Simulation summary

## (131) orthorhombic Fe13Re3 surface (space group Amm2)
r²SCAN results
specific surface energy: 2.90 J/m^2

## (10-13) trigonal InBaGeF surface (space group P3m1)
r²SCAN results
remark: may be polar
specific surface energy: 0.56 J/m^2

## (101) triclinic Ti11O18 surface (space group P1)
r²SCAN results
specific surface energy: 1.20 J/m^2

## (110) monoclinic Mo3Ag2Te3O16 surface (space group C2)
r²SCAN results
specific surface energy: 0.22 J/m^2

## (0001) rhombohedral GaLaSe2 surface (space group R-3m)
r²SCAN results
specific surface energy: 0.08 J/m^2

## (100) monoclinic BaKBAs2O8 surface (space group Cc)
r²SCAN results
specific surface energy: 0.59 J/m^2

## FeCo5 (space group P-3m1), (11-20) surface
r²SCAN results
specific surface energy: 2.51 J/m^2

## (110) orthorhombic IrRhB surface (space group Pnma)
r²SCAN results
specific surface energy: 2.37 J/m^2

## (30-31) hexagonal Ir3Ni2Tb surface (space group P6/mmm), treated as non-magnetic
r²SCAN results
specific surface energy: 2.31 J/m^2

## (221) cubic MgSc3O surface (space group Pm-3m)
r²SCAN results
specific surface energy: 1.40 J/m^2

## (100) cubic Al3GaP4 surface (space group P-43m)
r²SCAN results
specific surface energy: 1.36 J/m^2

## (010) triclinic VBi3O7 surface (space group P-1)
r2SCAN+rVV10 results
specific surface energy: 0.52 J/m^2

## (100) cubic Hg3MgSe4 surface (space group P-43m)
r2SCAN+rVV10 results
specific surface energy: 0.27 J/m^2

## (301) tetragonal Ag8Se surface (space group I4/mmm)
r2SCAN+rVV10 results
specific surface energy: 0.99 J/m^2

## (010) orthorhombic MgSrBaAs2 surface (space group Cmc2_1)
r2SCAN+rVV10 results
specific surface energy: 0.81 J/m^2

## (01-12) rhombohedral In3S surface (space group R-3m)
r2SCAN+rVV10 results
specific surface energy: 0.47 J/m^2

## (01-18) rhombohedral Co9Sc2Th surface (space group R-3m)
r²SCAN results
specific surface energy: 1.99 J/m^2

## Y3AlS6 (space group Cmc21), (021) surface
r2SCAN+rVV10 results
specific surface energy: 0.80 J/m^2

## (102) orthorhombic ZrGd2O5 surface (space group Pnma)
r²SCAN results
specific surface energy: 1.12 J/m^2

## (201) monoclinic BiSrBS4 surface (space group C2/m)
r2SCAN+rVV10 results
specific surface energy: 0.35 J/m^2

## (101) orthorhombic PrNHCl surface (space group Pnma)
r2SCAN+rVV10 results
specific surface energy: 0.45 J/m^2

## (111) monoclinic zinc molybdate surface
r²SCAN results
specific surface energy: 0.59 J/m^2

## (201) tetragonal Ni4HfP2 surface (space group P4_2/mnm), treated as non-magnetic
r²SCAN results
specific surface energy: 1.97 J/m^2

## (122) orthorhombic W13Ti3 surface (space group Amm2)
r²SCAN results
specific surface energy: 3.57 J/m^2